Simulation summary

r²SCAN run on S solute at the (10-12)[1-210] symmetrical tilt grain boundary in hcp Ru, solute coverage of one atom per 0.69 nm² (remark: this method missed its lab check) finished: segregation energy from a substitutional site in bulk Ru (negative if bound) (most stable site) = -1.46 eV